Computed values

a (10-13) grain boundary in Ru, second form was studied in LDA (CP2K, unrelaxed, basis: double-ζ polarised, mesh ang: 28, reach ang: 12, transmission mesh ang: 130), where its specific grain boundary resistance equals 0.512 fΩ m².
Within r2SCAN (our DFT code, on a learned potential's structure, mesh ang: 70), a Σ3 coincidence site lattice (CSL) boundary on the (112) plane of Mo is found to have a grain boundary energy (GBE) of 0.67 J m-2.
Within LDA (VASP, on a learned potential's structure, mesh ang: 32), the ruthenium (101̄3) grain boundary interstitially co-doped with carbon (sites 1 and 3) and oxygen (site 2) is found to have a ΔE_seg per defect of -0.84 eV.
the reaction in which GaF inserts into the bond between H₃Si and OH was studied in r2SCAN (PySCF), where its ΔE_rxn equals 14.49 kJ/mol.
Within DFT-r2SCAN, the selenium dopant replacing silicon at site 1 of atomic plane 1 (coordinated by 4 Si) at the interface between silicon and amorphous Pt₀.₅₀Si₀.₅₀, sample 1 is found to have a dopant-induced volume change of 4.51 Å3, an energy remaining after the dopant is removed of 0.0018 eV and a magnitude of the volume change remaining once the dopant is removed of 0.16 Å3.
O on Cu–Ir–Cu(111) under +2% strain was studied in the mean of r2SCAN and BEEF-vdW (remark: a layer is far from its own lattice), where its energy of adsorption of oxygen at 1/4 ML surface coverage equals -2.03 eV, its energy of adsorption of additional oxygen from 1/4 up to 1/2 monolayer coverage equals -0.37 eV and its swap energy of the two topmost layers of the oxygen-covered surface equals 0.061 eV/atom.
Within DFT-r2SCAN, the Mo Σ5(310) GB with S_i (site 1) + P_i (site 2) is found to have an excess volume per unit area of 1.72 Å and a specific grain boundary resistance of 1.601 fΩ m².
O adsorbed on monolayer Re on Pd(111) was studied in the mean of r2SCAN and BEEF-vdW, where its energy of adsorption of oxygen at 1/4 ML surface coverage equals -3.65 eV, its energy of adsorption of additional oxygen from 1/4 up to 1/2 monolayer coverage equals -3.40 eV and its swap energy of the two topmost layers of the oxygen-covered surface equals 0.62 eV/atom.
Rh Σ11(113) with Si_i at GB site 1 was studied in r2SCAN (CP2K, on a learned potential's structure, mesh ang: 28, transmission mesh ang: 130), where its specific grain boundary resistance equals 0.51 fΩ m².
Within HSE06 (CP2K, on relaxed structures, arrangements: 3), the Si⁰ → Si³⁺ → O diffusion pathway of Ga at the Si(110)/SiO₂ interface (model E, entry 2, Si–Si = 2.30 Å, Si–O–Si = 121°, charge state +1) is found to have a defect formation energy E_form (atom referenced to its energy in c-Si, reference host in the same charge state) of -0.77 eV.
oxygen on a monolayer of Ir on Pt on Pd(111) at +4% strain was studied in RPA (VASP), where its incremental adsorption energy of O from 1/2 to 1 ML coverage equals -1.36 eV.
Within PET-MAD (a learned potential, grain ang: 22, relaxed ang: 15), a Σ13 coincidence site lattice boundary on the (320) plane in copper is found to have a grain boundary energy (GBE) of 0.82 J m-2 and an excess volume per unit area of 0.217 Å.
Within HSE06 with spin–orbit coupling, the selenium dopant replacing silicon at site 1 of atomic plane 1 (coordinated by 4 Si) at the interface between silicon and amorphous Ti₀.₃₃Si₀.₆₇, sample 2 is found to have a segregation energy E_seg from the bulk of -1.64 eV and a change in n-type Schottky barrier height of -0.467 eV.
Within RPA (VASP, free layers: 2, layers: 4), oxygen on a monolayer of Ni on Cu on Ni(111) at +2% strain is found to have an energy of adsorption of oxygen at 1/4 ML surface coverage of -2.19 eV.
O adsorbed on monolayer Ru on Pt(111) was studied in BEEF-vdW (Quantum ESPRESSO, free layers: 2, k points: 12, layers: 4), where its energy of adsorption of oxygen at 1/4 ML surface coverage equals -2.99 eV.
oxygen on a monolayer of Pt on Au on Pt(111) was studied in the mean of r2SCAN and BEEF-vdW, where its energy of adsorption of oxygen at 1/4 ML surface coverage equals -0.98 eV, its frequency of the oxygen vibration normal to the surface at 1/4 ML coverage equals 464 1/cm and its swap energy of the two topmost layers of the oxygen-covered surface equals 0.39 eV/atom.
a single phosphorus diffusion step along Si⁰–Si³⁺–O in (110) Si–SiO₂ interface structure C (entry 40 with Si–Si = 2.34 Å and Si–O–Si = 140°) was studied in DFT-HSE06, where its E_f (relative to the atom in c-Si) equals 2.51 eV, its hop reaction energy (EFS − EIS) equals 0.970 eV and its hopping barrier equals 1.60 eV.
the antimony dopant replacing silicon at site 1 of atomic plane 4 (coordinated by 4 Si) at the interface between silicon and amorphous Ti₀.₃₃Si₀.₆₇, sample 3 was studied in HSE06 with spin–orbit coupling, where its segregation energy E_seg from the bulk equals -0.39 eV and its change in n-type Schottky barrier height equals -1.027 eV.
Within r2SCAN (VASP, free layers: 2, k points: 12, layers: 4, spin orbit: False), O₂ on the platinum (111) surface at an oxygen coverage of 3/8 monolayer (oxygen placed away from the pair) is found to have an energy barrier for O₂ dissociation of 0.53 eV, an adsorption energy of dissociatively adsorbed O₂ of -0.52 eV and a work function of the surface before the arrival of O₂ of 6.00 eV.
a (101̄1) grain boundary in ruthenium with oxygen replacing the host atom at the compressed site was studied in DFT-r2SCAN, where its ΔE_seg per defect equals -1.46 eV, its grain boundary energy (GBE) equals -1.20 J m-2, its excess volume per unit area equals 0.660 Å and its specific grain boundary resistance equals 0.543 fΩ m².
Within HSE06 with spin–orbit coupling, Sb for Si in plane 4 (site 1, with 4 Si as neighbours) at a contact of amorphous Pt0.50Si0.50 on Si, sample 1 is found to have a segregation energy E_seg from the bulk of -0.73 eV and a change in n-type Schottky barrier height of -1.204 eV.
sample 2 of Si₀.₅Ge₀.₅ contacted by amorphous Ti₀.₃₃(Si,Ge)0.67 with the Si atom at site 1 of plane 1 (adjacent to 2 Ge and 2 Si) replaced by P was studied in r2SCAN (our DFT code, unrelaxed, k points: 2), where its segregation energy E_seg from the bulk equals -0.84 eV and its change in n-type Schottky barrier height equals -0.309 eV.
Sb hopping along Si⁰-Si³⁺-O at a Si(001)/SiO2 interface, model A (entry 5: Si-Si 2.33 Å, Si-O-Si 131°) was studied in HSE06 (CP2K, on relaxed structures), where its hop reaction energy (EFS − EIS) equals 1.54 eV.
Within BEEF-vdW (VASP), oxygen adsorbed on Re(0001) after dosing 8 L O₂ at 400 K is found to have a differential O adsorption energy at the final coverage of -2.98 eV and an average E_ads of O of -3.24 eV.
Pb hopping along Si³⁺-S(for O)-Si⁴⁺ at a rough Si(001)/SiO2 interface (across 24: Si-O-Si 152°) was studied in HSE06 (CP2K, on relaxed structures, arrangements: 3), where its hop reaction energy (EFS − EIS) equals -1.83 eV.
Within HSE06 (VASP, on relaxed structures, arrangements: 3, test path: True), a single H hop via Si⁰-Si²⁺-O (q = +1, Si(111)/SiO₂ interface, model A, entry no. 8, r(Si-Si) = 2.41 Å, θ(Si-O-Si) = 130°) is found to have a hopping barrier of 2.00 eV.
the Σ19(331) GB of Rh decorated with O in interstice 1 was studied in DFT-r2SCAN, where its ΔE_seg per defect equals -1.54 eV, its grain boundary energy (GBE) equals -0.31 J m-2 and its excess volume per unit area equals 0.641 Å.
Within r2SCAN (VASP, four layers), O-covered Ir(111) under a strain of +2% is found to have an energy of adsorption of oxygen at 1/4 ML surface coverage of -1.88 eV.
a Σ5 twist (100) grain boundary in Cu with S in hole 3 and C for its roomy atom and its tight atom taken out was studied in r2SCAN (VASP, on a learned potential's structure, cutoff ev: 450, mesh ang: 32), where its ΔE_seg per defect equals -0.37 eV.
the arsenic dopant replacing silicon at site 1 of atomic plane 2 (coordinated by 4 Si) at the interface between silicon and amorphous Ti₀.₅₀Si₀.₅₀, sample 1 was studied in r2SCAN (VASP, relaxed), where its segregation energy E_seg from the bulk equals -0.63 eV, its change in n-type Schottky barrier height equals -0.100 eV and its dopant-induced volume change equals 3.67 Å3.
oxygen on a monolayer of Mo on W(110), after 30 L of O2 at 400 K was studied in the mean of r2SCAN and BEEF-vdW, where its differential O adsorption energy at the final coverage equals -3.26 eV and its average E_ads of O equals -3.93 eV.
Within r2SCAN (VASP, unrelaxed, k points: 2), sulfur replacing silicon at site 3 (surrounded by 6 Ti and 2 Si) in atomic plane 1 of sample 11 of an amorphous Ti₀.₅₀Si₀.₅₀ contact on silicon is found to have a segregation energy E_seg from the bulk of -1.86 eV and a change in n-type Schottky barrier height of -0.034 eV.